First-principles data

| Crystal | Symmetry | Case | Method | Remark | Result |
|---|---|---|---|---|---|
| YRu2Ge2 | I4/mmm | r2SCAN structure | HSE06 + Boltzmann transport with a constant mean free path | the same calculation in r2SCAN missed its lab check | initial slope dρ_H/dB of the ordinary Hall resistivity for B ∥ a at 295 K (negative if electron-like) 2.92 ×10⁻¹⁰ m³/C; R_H (ordinary, B → 0, B ∥ c, T = 295 K, negative if electron-like) -0.718 ×10⁻¹⁰ m³/C; directionally averaged low-field Hall coefficient R_0 at T = 295 K 1.71 ×10⁻¹⁰ m³/C |
| diamond cubic Si | Fd-3m | vacancy of Si next to a vacancy of Si, net spin 0 μB at charge 0 and 1 μB at charge -1 | HSE06 | may be a broken-symmetry spin state; the spin is unsure; such values missed their lab check | reorganisation energy λ for q = 0, starting at the q = -1 equilibrium geometry 0.24 eV; Huang–Rhys factor in charge state 0, starting from the geometry of charge state -1 17; 1D effective phonon energy ħΩ, charge 0, 0/-1 CCD 14 meV; reorganisation energy λ for q = -1, starting at the q = 0 equilibrium geometry 0.18 eV; Huang–Rhys factor in charge state -1, starting from the geometry of charge state 0 14; 1D effective phonon energy ħΩ, charge -1, 0/-1 CCD 13 meV |
| CH3CH(CH)NCHCNC(CH2)CH2* on Ni(111) | - | - | RPBE//rev-vdW-DF2 | the same calculation in rev-vdW-DF2 missed its lab check | formation energy referenced to gas-phase CH4, NH3 and H2 12.45 eV |
| the gas-phase dissociation GaCl2(NSi2H6)⁺ → GaCl2⁺ + NSi2H6 | - | - | ωB97M-V//ωB97X-D3(BJ) | not checked against measurements | D(0 K) 2.62 eV |
| CuAu-ordered GaAlAs2 | - | Be(Ga), ordered phase of the alloy | DD-RSH-CAM | this method missed its lab check | q_max (stable charge states) 0.00 e; lowest stable charge state -1 e |
| hydroxylated β-Ga2O3(010), with 5.8 terminal OH and 5.8 bridging OH per nm² | - | Ga atom (in GaHO; bonded to O, and to 4 O of the surface) of the adsorbed product of the step (O)2GaEt* + H2O → (O)2Ga(OH)* + C2H6 (earlier: GaEt3 binds at O-H and loses Et as C2H6, then the grafted group loses Et as C2H6 to another O-H), coverage 0.73 per nm² | PBEsol ΔSCF on r2SCAN+rVV10 geometries | its lab check passed, but had no case like this; the product may have lower forms | binding energy offset of the gallium 2p3/2 photoemission peak from the substrate's own peak -0.03 eV |
| the reaction CH3C(C)CH* → CH3CC* + CH* on Al/Sc-terminated Al3Sc(111) | - | - | harmonic transition-state theory on RPBE//rev-vdW-DF2 | - | decadic logarithm of the forward rate coefficient in s⁻¹ at 200 °C 0.2; decadic logarithm of the forward rate coefficient in s⁻¹ at 300 °C 2.5; decadic logarithm of the forward rate coefficient in s⁻¹ at 400 °C 4.2; log10 of the reverse rate constant in s⁻¹ at 300 °C, per site at unit coverages 10.0 |
| dissociative attachment process e + AsCl2Br → Cl + AsClBr⁻ in the gas phase | - | - | CCSD(T)//ωB97X-D3(BJ) | not checked against measurements; a ground state's spin is unsure | thermochemical threshold E_th(0 K) 1.21 eV |
| an intermediate of the gas-phase addition WOF4 + BH3 → WH(BH2O)F4 | - | singlet, with both the old and the new bonds | PW6B95-D3(BJ)//ωB97X-D3(BJ) | not checked against measurements | H_rel (298 K, separated reactants as zero) -50.8 kJ mol⁻¹ |
| orthorhombic Zr2Ga3 | Fdd2, orthorhombic | relaxed using the r2SCAN functional, c the shortest axis and b the longest | LAK | - | product of bulk resistivity and electron mean free path for current along a, with constant mean free path 22.5 ×10⁻¹⁶ Ω m²; ρλ along the b axis at constant λ 26.3 ×10⁻¹⁶ Ω m²; product of bulk resistivity and electron mean free path for current along c, with constant mean free path 13.8 ×10⁻¹⁶ Ω m²; constant-mean-free-path ρλ (harmonic mean over the three principal axes) 19.3 ×10⁻¹⁶ Ω m² |
| beta-Si3N4 | - | (C(Si) + V(N)) complex, charge -2, spin 1/2, on the N site with 3 Si at a mean 1.74 Å, about C1 symmetry, nucleus: C with 2 N at 1.45 to 1.47 Å and 1 Si at 1.97 Å, part of the defect and with the most spin | r2SCAN on HSE06 geometries | - | integrated spin magnetization in the atom's Voronoi volume 0.698 electrons |
| amorphous InGaZnO4 | - | O atom (bonded to 2 Ga and 1 Zn at 1.83 to 1.88 Å), defect-free, quenched sample 2 | r2SCAN with semicore states | such values missed their lab check; a learned potential made the glass | electric quadrupole coupling constant C_Q of the O-17 nucleus 5.17 MHz |